First-principles data

HCOOH* → COOH* + H* on Rh(111) precovered with 6.0 Cl/nm², 1.01 nm² surface supercell
functional: RPBE//rev-vdW-DF2
remark: not checked against measurements
ΔE_rxn (species adsorbed separately): -0.10 eV

gaseous RhS⁺, quintet, cation of: rhodium monosulfide
functional: ωB97M-V//ωB97X-D3(BJ)
remark: the singlet is spin-contaminated, so the true gap may differ much
singlet–quintet electronic energy gap, E(singlet) − E(quintet): 0.42 eV

hcp rhenium, (101̄0) surface orientation, in-plane transport direction orthogonal to [1̄21̄0], no grain boundaries, purely diffuse surface scattering
functional: PBEsol + a Boltzmann size-effect model
remark: not checked against measurements; the lattice has imaginary phonons at 295 K in one or more functionals
line resistivity at 295 K (5 nm CD, aspect ratio 1): 18.0 μΩ·cm
line resistivity at 295 K (10 nm CD, aspect ratio 1): 13.8 μΩ·cm
line resistivity at 295 K (20 nm CD, aspect ratio 1): 11.7 μΩ·cm

electron attachment to an isolated SiCl₂(OSiH₃) molecule with dissociation into neutral SiCl₂ and the SiH₃O⁻ anion
functional: PBE0-D3(BJ)//ωB97X-D3(BJ)
remark: not checked against measurements
Eth (thermochemical, 0 K): 0.73 eV

CH₃O(ads) on the mixed Sc–Si termination of ScSi(010) (unit cell edges c < a < b)
functional: rev-vdW-DF2
smallest bond length between O of the adsorbate and Sc of the surface: 2.17 angstrom
maximum C-H bond length within the adsorbate: 1.11 angstrom
intra-adsorbate C–O bond length: 1.42 angstrom

single C adatom on the Pd(111) surface
functional: RPBE
remark: not checked against measurements; the program warned about an electronic state; the slab's magnetism may be an artefact
adsorption energy relative to the free atom (negative = bound): -6.661 eV

Cu₄KSb₂ (R3̄m), r²SCAN geometry
functional: PBEsol
average Fermi velocity: 8.08 ×10⁵ m/s

asymmetric 35.4° grain boundary (1 -4 1)/(-11 -4 5) (Σ27) in CsCl-type RuAl
functional: PBEsol + Landauer transport
remark: the same calculation in r2SCAN missed its lab check on pure metals' clean boundaries; a form of nearly equal energy has another resistance
specific resistance: 1.56 fΩ m²
⟨R⟩ for electrons impinging from the (1 4̄ 1) grain: 67.2 %
⟨R⟩ for electrons impinging from the (1̄1 4̄ 5) grain: 68.1 %
Landauer conductance per unit cross-sectional area: 0.4326 ×10¹⁵ S/m²